DFT results

r2SCAN meta-GGA predicts that orthorhombic Sr3Ti3O8 (Cmmm, orthorhombic) has a volume per atom of 13 Å3/atom.
r2SCAN, quasi-harmonic to first order predicts that orthorhombic LuYCo4 (Immm, orthorhombic) has a mean linear thermal expansion coefficient at room temperature from r2SCAN of 9.1 ppm/°C, an average linear thermal expansion coefficient from 300 to 1000 K calculated with r2SCAN of 9.5 ppm/°C, an average Grüneisen parameter at room temperature (r2SCAN) of 1.25 and a r2SCAN thermal pressure coefficient at room temperature of 2.87 MPa/K.
Boltzmann equation in PET-OMat, on a structure that the potential relaxed and DFT didn't gives monoclinic FeGeO4H (Pm, monoclinic) (temperature: 300, grain: 20) a coherence fraction κ_C/κ_L at room temperature (MLIP, BTE) of 1.60 %, a relative contribution of four-phonon processes to the scattering of heat-carrying modes at room temperature, from the Boltzmann transport equation with a machine-learned potential of 3.1 %, a Λ at κ_cum/κ_L = 0.5 (MLP-based phonon BTE, 300 K) of 32.9 nm, a κ_lat (a axis, 300 K, MLIP-BTE) of 11.97 W/m·K, a BTE-calculated LTC along the b axis at room temperature using a machine-learning force field (MLFF) of 21.67 W/m·K and a lattice thermal conductivity along the c axis at room temperature (BTE, MLIP) of 11.35 W/m·K.
r2SCAN meta-GGA gives monoclinic Cs5ScWO4(BO3)2 (P21, monoclinic) a ρ of 4.43 g/cm3 and an E_coh of 5.49 eV per atom.
r2SCAN meta-GGA gives monoclinic LiBe2AlGe4S8Cl8 (C2, monoclinic) a volume per atom of 25 Å3/atom.
r2SCAN+rVV10 gives CdSb2 (I4122) a ρ of 6.27 g/cm3, an E_compound − E_competing phases of 20 meV/atom and an E_coh of 2.34 eV per atom.
r2SCAN meta-GGA gives monoclinic Ti2O2N (C2/m, monoclinic) a bulk modulus K of 211 GPa.
Meep, on r2SCAN+rVV10 with the gap of HSE06 predicts that monoclinic GeSb3O6 (P21, monoclinic) has a polarization extinction ratio (PER) of the wire grid at 193 nm of 46.6 dB and a wire-grid polarizer transmittance at 193 nm of 27 %.
r2SCAN meta-GGA predicts that Nb9AuIn (I4mm) has a formation energy from the elements of 0.0 eV per atom.
r2SCAN meta-GGA gives the (10-11) facet of AlB2-type yttrium disilicide a workfunction of 4.1 eV. In experiments on YSi2 (phase not stated), the work function is 3.26 eV.
r2SCAN meta-GGA predicts that monoclinic Ag6PbSnGe6Si2P12 (Cm, monoclinic) has a volume per atom of 20 Å3/atom.
r2SCAN meta-GGA predicts that BaLa4Ti4O15 (P3c1) has a static dielectric constant κ of 69. As measured, BaLa4Ti4O15 (phase not stated) has a static permittivity of 44.4 (ceramic, at microwave frequency).
r2SCAN meta-GGA predicts that cubic ZnBe26O27 (F-43m, cubic) has a G of 154 GPa and an E-modulus of 374 GPa.
Boltzmann equation in r2SCAN gives monoclinic ZnGaGeN3 (P21, monoclinic) (temperature: 300) an isotropic average of the lattice thermal conductivity at room temperature at the r2SCAN level of 79.0 W/m·K, a lowest directional κ_L at room temperature (r2SCAN, phonon BTE) of 72.76 W/m·K, a lattice thermal conductivity anisotropy ratio κ_max/κ_min at room temperature (BTE, r2SCAN) of 1.17, an average frequency-normalised phonon linewidth at room temperature (Boltzmann transport, r2SCAN) of 0.45 % and a proportion of κ_L due to wave-like phonon tunnelling at room temperature (Boltzmann equation, r2SCAN) of 0.41 %.
r2SCAN meta-GGA gives cubic Ta2Mn13Co8B6 (Fm-3m, cubic) (remark: the magnetic order is undecided) a total magnetic moment per atom of 0.1 μB/atom.
HSE06 hybrid DFT gives Ba2HgTe3 (Pnma) a calculated direct gap E_g^dir of 1.53 eV.
r2SCAN meta-GGA predicts that cubic K6MgBr8 (Fm-3m, cubic) has an ε_elec from r2SCAN of 2.41.
r2SCAN meta-GGA gives Ca7MgPd (F-43m) a G of 10 GPa and an E-modulus of 27 GPa.
optB86b-vdW gives β-gold monoselenide a total magnetic moment per atom of 0.0 μB/atom.
r2SCAN meta-GGA gives LiLu2Mg2AsS4 (C2/m) a calculated band-gap energy of 1.0 eV.
r2SCAN meta-GGA predicts that rhombohedral Hg2In3 (R-3m, rhombohedral) has a formation energy from the elements of 0.0 eV per atom.
r2SCAN meta-GGA predicts that Gd2O3 (C2/m) has a G of 57 GPa and an E-modulus of 151 GPa. As measured, Gd2O3 (monoclinic, C2/m) has a shear modulus of 58 GPa (polycrystal, 293 K, zero porosity, read from graph). As measured, Gd2O3 (phase not stated) has a Young's modulus of 124 GPa (ceramic, containing about 2% Tb, sintered at 1500 C).
HSE06+D3 gives cubic tin(II) fluoroborate (Sn(BF4)2) (Fm-3m, cubic) a volume per atom of 17 Å3/atom.
r2SCAN meta-GGA gives tetragonal Pd3Ag2Zn (P4/mmm, tetragonal) a ρ of 10.82 g/cm3, an E_compound − E_competing phases of 8 meV/atom, an E_coh of 3.51 eV per atom and a DOS(E_F) of 0.29 per eV per atom.
AMSET without the carriers' screening of phonons (r2SCAN's bands fitted to HSE06's, with spin-orbit coupling) gives wurtz-stannite Ag2CdGeS4 (temperature: 900, bands: hse06, carriers: holes, doping: 19) an AMSET thermopower at 900 K for 10¹⁹ cm⁻³ hole doping of 502 μV K⁻¹, a p-type PF_max (AMSET, 900 K) of 6.0 μW/(cm K²), a doping-optimised p-type AMSET power factor along the most favourable axis at 900 K of 10.6 μW/(cm K²), a best-to-worst-axis S²σ ratio at 900 K from AMSET, at the hole concentration that maximises the best-axis S²σ of 3.2 and a peak p-type ZT at 900 K with an assumed lattice thermal conductivity of 0.42.
r2SCAN meta-GGA gives the (110) surface of Ta2Nb6O (I4/mmm) a surface energy σ of 2.3 J/m².
r2SCAN meta-GGA predicts that MgMnPd (P4/mmm) has a volume per atom of 16 Å3/atom.
r2SCAN, averaged at 300 K, over all directions predicts that tetragonal Sr2TeF2 (I4/mmm, tetragonal) has an average hole effective mass of 0.65 m0.
r2SCAN+rVV10 predicts that HfAu2 (I4/mmm) has a ρ of 17.50 g/cm3, an E_coh of 5.38 eV per atom and a DOS(E_F) of 0.357 per eV per atom.
r2SCAN meta-GGA gives IrAl4 (C2/m) an E_compound − E_competing phases of 85 meV/atom and a DOS(E_F) of 0.26 per eV per atom.
HSE06 hybrid DFT predicts that cubic GePo (P213, cubic) has a calculated direct gap E_g^dir of 0.87 eV.
HSE06 hybrid DFT predicts that orthorhombic InSbSeS2 (Pnma, orthorhombic) has a calculated band-gap energy of 1.8 eV.